First-principles data

formula  symmetry  case  theory  remark  result
GaN  -  P incorporated on the N sublattice neighboring F incorporated on the N sublattice, charge +1, spin 1/2, about C1 symmetry, nucleus: Ga with 4 N at 1.93 to 1.95 Å, 5.17 Å from the atom with the most spin  DD-PBE0 on HSE06 geometries  this charge is never the stable one; the isotropic part lacks core polarization  ⁶⁹Ga isotropic hyperfine coupling 47.8 MHz; axial hyperfine coupling constant b of ⁶⁹Ga (with A∥ = a + 2b) 3.01 MHz
monoclinic HfO2  P2_1/c  Si incorporated on the Hf sublattice neighboring Si incorporated on the Hf sublattice, charge +1, spin 1/2, about C1 symmetry, nucleus: Si with 4 O at 1.65 to 1.71 Å, part of the defect, 3.2 Å from the atom with the most spin  DD-PBE0 on HSE06 geometries  the isotropic part lacks core polarization  ²⁹Si Fermi contact term 0.21 MHz; anisotropic ²⁹Si hyperfine constant b (A∥ = a + 2b) -0.28 MHz
bare WC(0001), ending in W  -  ordered monolayer of the amine C4H11N (R-NH2 → RNH2*, R = butyl), 5.47 molecules per nm², 2 per cell  rev-vdW-DF2  this kind of calculation missed its lab check; such changes were mostly too negative  overlayer-induced change in work function ΔW -3.07 eV
TiB2  P6/mmm  brittle cleavage parallel to the (10-11) crystallographic plane, AlB2 structure type, 1.36 Å gap between the cut planes, B termination on both surfaces  DFT-r2SCAN  -  normal traction Tn at rigid opening δ = 1.05 Å 39.5 GPa; normal traction Tn at rigid opening δ = 1.4 Å 23.6 GPa; normal traction Tn at rigid opening δ = 1.9 Å 7.76 GPa; normal traction Tn at rigid opening δ = 2.6 Å 2.12 GPa; normal traction Tn at rigid opening δ = 3.6 Å 0.47 GPa
gas-phase dissociation CrO2H(NMe2)⁻ → Cr(O)H(NMe2) + O⁻  -  -  ωB97M-V//ωB97X-D3(BJ)  not checked against measurements; unsure, as CCSD(T) disagrees; the double hybrid and the other functionals disagree  dissociation energy at 0 K 5.60 eV
diamond (C)  -  substitutional Na, net spin moment: 0 μB for charge +1, 1 μB for charge 0, metastable defect configuration for charge 0  DFT-r2SCAN  the spin is unsure; may be a broken-symmetry spin state; this method missed its lab check  charge-state transition level (+/0) referenced to the VBM 1.20 eV; charge-state transition level (+/0) under the CBM 3.15 eV
Si/Ti-terminated C54-TiSi2(131) with one Si atom 4.6 Å below the surface replaced by Ru  -  axes chosen so that a < b < c  r²SCAN+rVV10 on rescaled rev-vdW-DF2 geometries  the same calculation in rev-vdW-DF2 missed its lab check on pure metals  substitution energy of Ru for Si relative to bulk Ru and bulk Si 1.44 eV
InGaZnO4  P2/m  F interstitial neighboring Li incorporated on the Zn sublattice, Ga and Zn ordered in rows, charge -1, spin 1/2, about C1 symmetry, nucleus: O with 1 Ga at 1.86 Å and 2 Zn at 1.98 to 2.03 Å, 2.31 Å from the atom with the most spin  DFT-HSE06  -  isotropic ¹⁷O hyperfine constant A_iso -57.4 MHz; uniaxial hyperfine constant b of the oxygen-17 nucleus (A∥ = a + 2b) -37.2 MHz; ¹⁷O quadrupole coupling constant 3.60 MHz; EFG asymmetry parameter η 0.45; Voronoi atomic spin population ρ 0.217 electrons; local s-channel spin population (PAW-sphere projection) 0.008 electrons
Hf2=O• dangling bond near the a-HfO2/1L WS2 interface  -  1.2 Å into the amorphous HfO2 from interface 1, total charge 0, reaction: O-H + H′2 → O-H′ + HH′  HSE06+D3(BJ) + transition-state theory with a kT/h prefactor  one path at one site in one model; not checked against measurements  order of magnitude, log10(k/s⁻¹), of the forward rate with zero-point vibrational energy correction at 125 °C -2.8; order of magnitude, log10(k/s⁻¹), of the forward rate with zero-point vibrational energy correction at 400 °C 3.8; base-10 logarithm of the reverse rate constant (s⁻¹) including zero-point energy at 125 °C -2.8; base-10 logarithm of the reverse rate constant (s⁻¹) including zero-point energy at 400 °C 3.8
one Se atom on free-standing monolayer h-BN with a four-atom hole (one N and its three neighbours)  -  -  r²SCAN+rVV10  not checked against measurements; roughly relaxed, and needn't be a minimum or a saddle  constrained energy at the widest channel's bottleneck relative to the free atom -3.24 eV
GaAs  F-43m  Zn interstitial at the Ga core of the vacancy-type Frank partial, b = 1/3⟨111⟩, line direction ⟨110⟩, stacking fault on (111), lowest-energy core structure found, one defect per 16.0 Å of dislocation line  dielectric-dependent r²SCAN hybrid on r²SCAN geometries  the same calculation in r2SCAN missed its lab check in Si  binding energy to the dislocation (positive = attractive) for a mid-gap Fermi level, charge state 0 at the core and +2 in the bulk 1.48 eV
amorphous In-Ga-Zn oxide (In:Ga:Zn = 1:3:2)  -  Ga atom (bonded to 4 O; 3.29 Å from the defect) at interstitial H (charge -1; as H on metal; nearest metals Ga at 1.6 Å, Zn at 1.8 Å, Ga at 3.1 Å, In at 3.2 Å and Ga at 3.3 Å)  DFT-r2SCAN  not checked against measurements; a learned potential made the glass; usually not the lowest form at this charge; without the cell's charged background, about 0.2 eV higher per unit of positive charge; with the core hole its sign may differ  initial-state contribution to the Ga 1s binding energy shift from the average over Ga atoms in the defect-free film -0.25 eV; change in the atom's initial-state Ga 1s binding energy on introducing the defect -0.09 eV
gas-phase protolysis Ru(CH3)Cp(CO)2 + HCOOH → Ru(HCOO)Cp(CO)2 + CH4  -  -  ωB97M-V//ωB97X-D3(BJ)  this method missed its lab check on transition metals' reaction enthalpies  298 K reaction enthalpy -61.3 kJ/mol; ΔG of reaction at 100 °C and 1 bar -48.8 kJ/mol; ΔG of reaction at 200 °C and 1 bar -45.2 kJ/mol; ΔG of reaction at 300 °C and 1 bar -41.5 kJ/mol; ΔG of reaction at 400 °C and 1 bar -37.7 kJ/mol
TaN  P-6m2  Cu_i diffusion  PBEsol on r²SCAN geometries  not checked against measurements; a lower path may be missing  Em in the (001) plane 4.01 eV; upper limit on the migration energy for diffusion in all three dimensions 5.14 eV
alpha-cristobalite SiO2 (101) surface carrying 4.9 × 10¹⁴ NH2/cm²  -  band of the C-C stretch of CH3 bonded to C (mixed with the N-C stretch of CH2 bonded to C and N; the lower in wavenumber of 2 such; 2 modes per cell) at the reacting site after the step N-H* + Hf(NEtMe)4 → N-Hf(NEtMe)3* + HNEtMe, cell covering 1.6 square nanometres  r²SCAN+rVV10  such values missed their lab check in r2SCAN+rVV10; one of several forms of this termination; the product may have lower forms  ω_harm (lowest mode of the band) 879 cm-1; harmonic vibrational frequency of the band's highest mode 886 cm-1
polar orthorhombic (Pca21) HfO2 with Mg on 6.25% of the cation sites and Mo on 6.25% of the cation sites  -  stress-free, one Hf28Mg2Mo2O64 SQS, homogeneous ferroelectric reversal, oxygen shifting across the cation planes via the Pbcm phase  DFT-PBEsol  not checked against measurements  polarization reversal barrier 145.3 meV per formula unit; energy offset of the reversed-polarization state from the starting state, without dopant migration 3.3 meV per formula unit; spontaneous polarisation along c, taken as half the switched charge 68.9 μC/cm2
clean Pt(111)  -  ordered monolayer of the carboxylic acid C3H6O2 (R-COOH → RCOO* + ½ H2, R = ethyl), surface density 5 molecules per nm², 1 in each cell  rev-vdW-DF2  -  average number of bonds anchoring the adsorbate to the surface 2 per molecule; average adsorbate–substrate bond length d(O–Pt) 2.12 angstrom
4H-SiC  -  P incorporated on the C sublattice neighboring Cl incorporated on the C sublattice, 4H polytype, charge -1, spin 1/2, on the hexagonal site of C and the quasi-cubic site of C, about C1 symmetry, nucleus: Si with 3 C at 1.83 to 1.84 Å and 1 Cl at 2.38 Å, with the most spin  DD-PBE0 on HSE06 geometries  probably depends on the cell's size  Voronoi atomic spin population ρ 0.253 electrons
single Cr adatom on uncoated TiC(100)  -  -  transition-state theory on rev-vdW-DF2 with r²SCAN+rVV10's prefactor  the same calculation in r2SCAN+rVV10 missed its lab check on barriers; only a scale, as the barrier is under 3 kT  Γ_hop per path in the easiest direction at 400 °C 5.6e+10 s⁻¹
amorphous In-Ga oxide (In:Ga = 2:1)  -  O atom (neighbours Ga at 1.91 Å (which has 4 O), In at 2.11 Å (5 O), In at 2.17 Å (6 O), Ga at 2.19 Å (5 O)), defect-free, quenched sample 1, 1 eV broadening, energy scale calibrated to ZnO's measured peak  LAK with a full core hole on r²SCAN geometries  not checked against measurements; a learned potential made the glass  σ_peak (O K-edge absorption, 1st of 3 peaks) 0.89 Mb; O K-edge XAS intensity at the top of peak 2 of 3 (as a cross section) 0.77 Mb; peak absorption cross section σ_peak at the oxygen K edge (3rd peak out of 3) 0.41 Mb
amorphous In-Zn oxide (In:Zn = 2:1)  -  O atom (bonded to 2 In and 1 Zn at 2.02 to 2.29 Å), defect-free, quenched sample 8  HSE06 on r²SCAN geometries  such values missed their lab check; a learned potential made the glass  ¹⁷O C_Q 4.92 MHz
rutile TiO2  -  Ir incorporated on the Ti sublattice, charge +2, spin 3/2, about D2h symmetry, nucleus: O with 3 Ti at 1.93 to 2.00 Å, 3.5 Å from the atom with the most spin, mean of 4 alike  DFT-HSE06  -  smallest-magnitude principal value of the ¹⁷O hyperfine tensor 0.21 MHz; ¹⁷O principal hyperfine coupling constant (middle by magnitude) 0.38 MHz; ¹⁷O A-tensor eigenvalue of largest magnitude -1.39 MHz; core-polarization contribution to the ¹⁷O isotropic hyperfine coupling constant 0.40 MHz
bare TiN(100)  -  C atom (bonded to 3 H, and to Ti of the surface) of intact adsorbed CH3, coverage 0.86 per nm²  RPBE ΔSCF on r²SCAN+rVV10 geometries  its lab check passed, but had no case like this; the hole is probably overscreened in this small cell  C 1s core-level binding energy (CLBE, Fermi-level reference, aligned to one measured peak) 283.17 eV
the transition state in the aqueous oxidation of the Ge-Ge bond of Ge(GeH3)3-GeH3 (a cluster model of germanium) by H2O2  -  3 further explicit waters, etchant at 1 mol/L, one-step oxidation; at this point: 2 Ge-O bonds form, Ge-Ge breaks and O-O breaks  ωB97M-V/SMD//B3LYP-D4  -  Wiberg bond index of the Ge–Ge bond to the leaving group 0.81; IAO atomic charge at the Ge centre -0.07 e; IAO atomic charge on the departing Ge atom 0.40 e; WBI(Ge–O, forming) 0.15
Ta(110) bearing 0.8 terrace F per nm²  -  etch step *TaO + *F → TaOF(g) (the Ta is an adatom, and takes F from the terrace), simulation cell with a 1.23 nm² cross-section parallel to the surface  r²SCAN+rVV10  not checked against measurements; a higher saddle may lie on the way  E_act 0.34 eV; reverse barrier from the adsorbed products 0.69 eV; highest overall barrier between any state and a later state, with the desorption step counted 6.02 eV
Mo2C  Pbcn  Rh migration by the vacancy mechanism, on Mo's site, paired with a vacancy of Mo, axes a < c < b  PBEsol on r²SCAN geometries  the same calculation in r2SCAN missed its lab check  activation energy of diffusion at a fixed vacancy concentration 2.46 eV
hexagonal La2O3  -  Sr incorporated on the La sublattice neighboring Al incorporated on the La sublattice, charge -1, C1 but nearly Cs symmetry, local vibrational mode: the highest of 4, mainly a stretch of O-Al  DFT-r2SCAN  its lab check passed, but had no case like this  harmonic wavenumber 677 cm-1; harmonic frequency ω with an O atom 1.79 Å away from the defect's Al labeled as ¹⁸O instead of ¹⁶O 669 cm-1
hydroxylated monoclinic ZrO2(001) with a bridging OH coverage of 7.5 per nm², in which 3.7 OH per nm² have been replaced by Br  -  reaction OH(surface) + HBr(g) → Br(surface) + H2O(g), simulation cell with a 1.07 nm² cross-section parallel to the surface  r²SCAN+rVV10  not checked against measurements  mean reaction energy between zero coverage and this coverage -0.03 eV; avg. reaction energy, initial coverage 1.9 nm⁻², final coverage as stated -0.02 eV
Ni2Al3  P-3m1  N interstitial, metastable site, N coordinated by 4 Al, Ni host atoms relaxed off their lattice sites, 1.32 Å from nearest ideal Ni site  r²SCAN+rVV10 on rescaled r²SCAN geometries  not checked against measurements; the lowest interstitial has a host atom off its site, which may take a high barrier to reach  relative energy above the r2SCAN lowest-energy site, where N has 4 Al nearest neighbors and host Ni atoms are relaxed off their lattice sites, no ZPE 0.03 eV
gas-phase reaction CoCp(CO)2 + SiH(OSiH3)3 → CoH(CO)2 + Si(OSiH3)3(cyclo[CHCHCHCHCH])  -  second reactant: a molecular model of a hydride; surface modeled: silica  PW6B95-D3(BJ)//ωB97X-D3(BJ)  not checked against measurements; spin-contaminated  ΔH‡(298 K) relative to separated reactants on the singlet surface 192.5 kJ/mol
clean Ni(111)  -  ordered monolayer of the carboxylic acid C12H24O3 (R-COOH → RCOO* + ½ H2, R = 11-hydroxyundecyl), surface density 5.5 molecules per nm², 2 in each cell  r²SCAN+rVV10 on rev-vdW-DF2 geometries  not checked against measurements; uncertain by about 0.2 μB  change in the ferromagnetic slab's spin magnetic moment on monolayer formation 0.0 μB per molecule
P_In near the Al2O3/In-terminated InP(001) interface  -  interface 1, upper (001) surface of InP, cation-terminated, adjoining Al2O3: site 0.4 Å within InP, bonded to 3 O + 2 P  DFT-HSE06  one site in one model; includes a wider rearrangement of the stack; a charge may be bound only by the small cell; this method missed its lab check  +2/0 trap level above the InP valence band edge 1.15 eV; (+2/0) charge transition level below the CBM of InP 0.18 eV; (+2/0) charge transition level above the a-Al2O3 VBM 2.86 eV; EC − Et (+2/0, a-Al2O3) 2.57 eV